Computed values

| Formula | Symmetry | System | Method | Remark | Result |
|---|---|---|---|---|---|
| 4H-carborundum | #186 | Ru substituting for C (Ru_C), 4H stacking, uncharged defect on the k site of the C sublattice, mean over directions | PBEsol (partly with r²SCAN force constants) + T-matrix and Boltzmann transport | the same calculation in r2SCAN missed its lab check; rough, as it's largely extrapolated to long waves; from a small supercell, whose images affect the defect strongly | lattice thermal conductivity (LTC) with 1 × 10^21 defects/cm^3 at T = 300 K 40.3 W/m·K |
| the reaction CH3N(CH3)CH2CHN(CH3)CH3* → CH3N(CH3)CH2CHN(CH2)CH3* + H* on Al/Co-terminated CoAl(110) | - | - | r²SCAN+rVV10//rev-vdW-DF2 | not checked against measurements; the slab's lower magnetic state isn't used | ΔEr (each adsorbed species calculated separately) -0.52 eV |
| electron-impact cracking of W(CO)4(PH3) gas to W(CO)4⁺ + PH3 + 2e⁻ | - | - | B2GP-PLYP-D3(BJ)//ωB97X-D3(BJ) | not checked against measurements | Eth (thermochemical, 0 K) 10.10 eV |
| aqueous [VO(C2H5NO2)(OH)2(H2O)2]⁺ ion | - | distorted octahedral, singlet, ligand bound by 1 carboxyl O, protonated at amine N; ligand, in any protonation state: glycinate | ωB97M-V/SMD//B3LYP-D4 with no outer waters | - | HOMO energy level (E_HOMO) -10.658 eV; orbital energy of the possibly diffuse LUMO -0.745 eV; ΔG_solv (implicit solvent) -437.5 kJ mol⁻¹; dipole moment (origin at the center of mass) 21.46 D |
| Cl adlayer on the Si-terminated TaSi2(10-12) surface | - | supercell area of 1.53 nm² | optB88-vdW//rev-vdW-DF2 | not checked against measurements; the surface itself rearranges; at best metastable in rev-vdW-DF2; may be far too high, as forms that rebuild the surface were set aside | mean energy of formation per adsorbate from Cl2(g) at 12.4 per nm² -1.62 eV |
| α-cristobalite SiO2(101) with 4.9 single silanols per nm² | - | etch step (*O)3SiF + HF(g) + iPrOH(g) → (*O)2SiF2 + *OH + CH3(CH(CH3)(OH))(g) (HF breaking the Si-O back bond, with iPrOH as the proton's relay), 1.63 nm² cell | HSE06-D3(BJ)//r²SCAN+rVV10 with a CCSD(T) cluster correction | not checked against measurements; a better way to the gas may need less | E_des of the gaseous product 0.71 eV |
| α-elemental iron | - | Sn substitutional (Sn_Fe) | GGA-PBEsol | - | on-site magnetic moment of the solute 0.0 μ_B; defect-induced change in total magnetic moment -3.3 μ_B |
| amorphous In-Zn oxide (In:Zn = 1:1) | - | O atom (of those within 4 Å) whose 1s level changes most at an O vacancy (charge +2) | r²SCAN with a full core hole | such values missed their lab check; a learned potential made the glass; some sites aren't minima in HSE06; some sites include a lasting rearrangement of the glass | defect-induced shift of the O K-edge XANES centroid for the same atom (mean of 16 sites) -0.02 eV; shift in the centre of gravity of the O K-edge absorption with respect to the same atom in the absence of the defect, minimum across 16 sites -0.57 eV; O K-edge XAS center-of-mass shift relative to the same atom with no defect (top of the range over 16 sites) 0.40 eV; 1σ spread in the O K-edge centroid shift across 16 sites 0.22 eV; O K-edge absorption centroid shift relative to the same atom without the defect, averaged over the 6 sites coordinated by 2 In and 2 Zn 0.01 eV; O K-edge absorption centroid shift relative to the same atom without the defect, averaged over the 4 sites coordinated by 3 In and 1 Zn 0.01 eV |
| Ir(111) slab with a p(2×2) array of O adatoms in threefold fcc positions (¼ monolayer) | - | O atom (in O2; bonded to O, and to Ir of the surface) of reacted O3 (split into O2 (on Ir) and O (on Ir)), surface coverage 0.98 nm⁻² | r²SCAN+rVV10 | other products may be lower | length of the O–O bond 1.42 Å; interatomic distance of the O-Ir bond (adsorbate to substrate) 1.99 Å; vertical distance above the highest heavy atom of the adsorbate-free surface 0.7 Å |
| free-standing wurtzite (P6_3mc) ZnO(11-20) slab with 3 cation layers | - | zero adsorbate coverage | one-shot HSE06 on r²SCAN+rVV10 orbitals and geometries | not checked against measurements | surface formation energy (mean of both faces) 1.08 J m⁻²; E − E_bulk(wurtzite, P63mc) 654.6 meV per cation |
| Ru(0001), with a quarter layer of O in hcp hollows (2×2) | - | C atom (in C6H6, which has no bond to the surface; bonded to H and 2 C; one of 6 alike) of reacted Mo(C6H6)2 (split into C6H6Mo (on O and Ru) and C6H6 (with no bond to the surface)), coverage 0.99 per nm² | r²SCAN on r²SCAN+rVV10 geometries | other products may be lower; a charge-transfer final state, so the main line may lie higher | net Bader charge of the core-ionized carbon atom, core-hole charge included -1.25 e; Bader electrons gained by the adsorbate upon core-hole creation (overestimates the charge transfer) 0.67 |
| nickel | #225 | Cl interstitial defect (Cl_i), ferromagnetic host, exposed to HCl and H2 at 1 bar each, provided no compound precipitates | RPBE | not checked against measurements | common logarithm of the equilibrium Cl-to-host atom ratio in solid solution at 100 °C -81.2; common logarithm of the equilibrium Cl-to-host atom ratio in solid solution at 400 °C -47.4; common logarithm of the equilibrium Cl-to-host atom ratio in solid solution at 800 °C -31.7 |
| amorphous oxide of In and Zn in the atomic ratio 1:2 | - | In atom (bonded to 5 O; 3.73 Å from the defect) at an O vacancy (charge +2; the missing O was bonded to 1 In and 3 Zn; nearest metals Zn at 2.0 Å, Zn at 2.2 Å, In at 2.4 Å, Zn at 2.7 Å and Zn at 3.3 Å) | HSE06 on r²SCAN geometries | such values missed their lab check, which had only other elements; a learned potential made the glass; includes a lasting rearrangement of the glass | QCC C_Q for In-115 -231 MHz |
| N on O's site in amorphous InGaZnO4 | - | at an O site originally bonded to Zn at 1.92 Å, Zn at 1.95 Å, In at 2.09 Å, Zn at 2.22 Å | DD-PBE0 | a learned potential made the glass; not checked against measurements, and a related check on crystals missed; one site in one model | transition level (+1/-1) below Ec 1.16 eV; transition level (+1/-1) above Ev 2.35 eV |
| Si2N2O on Si(001) | - | Si dangling bond (backed by three Si, a centre of the Pb family) near the interface, 0.8 Å into the Si from interface 1, total charge 0, reaction: Si-H + HF → Si-F + H2 | HSE | one path at one site in one model; an end point may not be fully relaxed; the path dips below its start; not checked against measurements | EFS − EIS -0.83 eV |
| amorphous In-Ga-Zn oxide (In:Ga:Zn = 3:1:2) | - | Zn atom (neighbours O at 1.89, 1.97 and 2.07 Å; H at 1.62 Å; nearest metal Zn at 2.62 Å; 1.62 Å from the defect) at an O vacancy holding two H (charge 0; as two H on metals; the missing O was bonded to 2 In, 1 Ga and 1 Zn; nearest metals In at 2.1 Å, In at 2.1 Å, Ga at 2.3 Å, Zn at 2.8 Å and Ga at 3.3 Å) | r²SCAN | such values missed their lab check; a learned potential made the glass; includes a lasting rearrangement of the glass | ⁶⁷Zn NMR quadrupolar coupling parameter C_Q 35.4 MHz; asymmetry parameter η of the electric field gradient tensor 0.27 |
| insertion reaction TaI5 + SiH2 → Ta(SiH2I)I4 in the gas phase | - | - | ωB97X-D3(BJ) | the bond is only partly broken in the product | partial charge on the product's tantalum atom (Hirshfeld scheme) 0.24 e; partial charge on the product's silicon atom (Hirshfeld scheme) 0.13 e |
| bare TiN(100) | - | reaction Ru(dmbd)(CO)3 → Ru(CO)3* + dmbd* (Ru(dmbd)(CO)3 = tricarbonyl(2,3-dimethylbutadiene)ruthenium) at a full inhibitor layer of butylphosphonic acid (bound by BuPO3H2 → PC4H10O3* + ½ H2; 5.6 per nm²), less one molecule per cell,, 1.78 nm² cell, gas at 10 Pa | transition-state theory on optB88-vdW//r²SCAN+rVV10 | not checked against measurements; a surface atom is drawn up, over an unknown barrier; from a constrained structure, not a true saddle; its electronic state is in doubt; the top may be a constrained point on the way into the layer; with estimated vibrations | log10(k/s⁻¹) from the adsorbed state at 250 °C -65.7 |
| (0001) face of bare cobalt | - | ordered monolayer of the amine C4H11N (R-NH2 → RNH2*, R = butyl), coverage 5.44 molecules nm⁻², 2 per surface cell | optB88-vdW on rev-vdW-DF2 geometries | not checked against measurements; noisy by about 0.05 eV | substrate workfunction (WF) before SAM deposition 5.22 eV |
| thermal ALD of Al3Ti on Al-terminated Al3Ti(110) from TiCpCl3, then Al(CH3)3 | - | doses: 10 Pa for 2 s then 100 Pa for 10 s, with 5 s purges | a mean-field microkinetic model on r²SCAN+rVV10//rev-vdW-DF2 (worse than guessing on published processes) | this model missed its lab check; the model has no sink for the precursor's carbon, so any that stays limits growth; saturation is unsure, as dense layers rebuild the surface; no growth of Al3Ti, with solid TiC favoured; that may be false, as this functional puts deposition too far uphill | net Al deposition per ALD cycle at 100 °C 0.00 atoms/nm²; net Ti deposition per ALD cycle at 100 °C 0.00 atoms/nm² |
| reaction SeH(g) → Se(g) + H(g) | - | - | r²SCAN-D4//ωB97X-D3(BJ) | not checked against measurements | bond cleavage energy at 0 K 3.25 eV |
| Si2N2O in the amorphous state | - | reaction Si-N + H2 → Si-H + H-N of one molecule with one Si-N bond, one scissile bond of 1.77 Å selected for a low-lying transition state, with 4 N around the target Si and 3 Si around the leaving N, whose other bonds are at 120° and 132° to it | rev-vdW-DF2 on r²SCAN+rVV10 geometries | barely checked against measurements; a learned potential made the glass; other bonds change too; probably about 0.2 eV too low, to judge by coupled cluster on molecules; the highest of 2 saddles | transition-state energy relative to the gas-phase molecule and pristine glass 1.23 eV; energy barrier relative to the most stable pre-reaction complex at the bond 0.66 eV |
| gaseous MoOCl(NH2) | - | name: amidochlorooxomolybdenum | ωB97M-V without VV10//ωB97X-D3(BJ) | a ground state's spin is unsure | dipole moment 3.35 D |
| Si(100)-(2×1):H (one H on each dimer atom) after adsorbing 2.5 HCl per nm² | - | 1.18 nm² supercell | RPBE//r²SCAN+rVV10 | a rebuilt layer, which a real surface needn't reach; r2SCAN+rVV10 missed its lab check on level shifts | vacuum-level shift ΔE_vac from the unmodified surface, with the slab-interior potential as reference 0.36 eV |
| amorphous In-Ga-Zn oxide (In:Ga:Zn = 1:1:2) | - | O atom (bonded to 2 Ga and 1 Zn; 2.59 Å from the defect) at interstitial H (charge -1; as H on metal; nearest metals Ga at 1.6 Å, Ga at 2.4 Å, In at 2.4 Å, Zn at 2.5 Å and Zn at 3.2 Å) | r²SCAN | such values missed their lab check; a learned potential made the glass; usually not the lowest form at this charge | NQCC C_Q for ¹⁷O 6.91 MHz; asymmetry parameter η of the electric field gradient tensor 0.37 |
| alpha-aluminum(III) oxide | - | C-O pair (C_Al–O_i), charge +1, C1 symmetry, atom: the defect's O, with 1 C and 1 O as neighbours | r²SCAN | - | highest single-atom vibrational wavenumber with all other atoms frozen 775 cm^-1; middle principal Einstein frequency of the atom with the rest of the lattice held fixed 655 cm^-1; single-atom vibrational frequency in the softest direction with all other atoms frozen 386 cm^-1 |
| the gas-phase protolysis Zn(C2H5)2 + HCOOH → Zn(C2H5)(HCOO) + C2H6 | - | - | r²SCAN-D4//ωB97X-D3(BJ) | the same calculation in ωB97M-V missed its lab check on activation energies | H(TS) − H(separated reactants) at 298 K on the singlet (S = 0) surface -20.9 kJ mol⁻¹ |
| V_O in a-Ga-Zn-O (Ga:Zn = 1:1) | - | 162-atom supercell, sample 5 | DD-PBE0 + transition-state theory with r²SCAN prefactors | a learned potential made the glass; not checked against measurements; the highest saddle's energy is only estimated; a lower path may be missing | log10 D (cm²/s) at 100 °C, q = +2 -22.6; log10 D (cm²/s) at 200 °C, q = +2 -17.9; log10 D (cm²/s) at 300 °C, q = +2 -15.1; log10 D (cm²/s) at 400 °C, q = +2 -13.2 |
| Nb substituting for W in an isolated 2H-WSe2 monolayer biaxially stretched by 4% | - | - | dielectric-dependent range-separated hybrid r²SCAN | a charge is only barely stable | charge state with the lowest formation energy at midgap EF -1 e; maximum stable charge state 1 e; stable charge state, min. -1 e |
| SiH2Cl2 on clean GaN(10-10) | - | coverage 1.01 per nm², reacted: split into SiH2Cl (on Ga and N) and Cl (on Ga), 1 Si-Cl bond opened | ωB97M-V//r²SCAN+rVV10 | not checked against measurements; other products may be lower | energy of reactive adsorption from the gas phase, negative for exothermic adsorption -3.43 eV |
| amorphous GeSe2 with one added Mo atom | - | mean of per-cell minimum-energy sites | DD-PBE0 on r²SCAN geometries | not checked against measurements; a learned potential made the glass; the guest binds to a flaw of the glass in some cells; inside a band | triple donor level (+3/+2) above Ev -0.30 eV |
| amorphous Ga-Zn oxide (Ga:Zn = 5:1) | - | O atom (bonded to 3 Ga; 3.15 Å from the defect) at an O vacancy (charge +2; the missing O was bonded to 4 Ga; nearest metals Ga at 1.9 Å, Ga at 2.1 Å, Ga at 2.2 Å, Ga at 2.4 Å and Ga at 3.6 Å) | r²SCAN | not checked against measurements; a learned potential made the glass; without the cell's charged background, about 0.2 eV higher per unit of positive charge; with the core hole its sign may differ | initial-state O 1s core-level shift (CLS) from the mean O binding energy in the defect-free film -0.10 eV; O 1s binding energy shift in the initial-state approximation, relative to the same atom without the defect 0.12 eV |